Simulation summary

[HSE06 ΔSCF on r2SCAN+rVV10 geometries] hydroxylated monoclinic HfO2(-111), with 2.3 terminal OH and 2.3 bridging OH per nm², surface Hf atom (bonded to 6 O, and to O of the adsorbate; 1.5 Å below the adsorbate-free surface's top heavy atom) beside the adsorbed product of the step O-AlMe(OiPr)* + H2O → O-Al(OH)(OiPr)* + CH4 (earlier: AlMe2(OiPr) monomer binds at O-H and loses Me as CH4), coverage 0.76 per nm² (remark: its lab check passed, but had no case like this; its calibration, in a metal, may not carry over; the product may have lower forms; less sure for a transition metal in a compound): Hf 4f7/2 BE (vs. E_vac of the adsorbate-free surface, one-point calibration to experiment) = 21.57 eV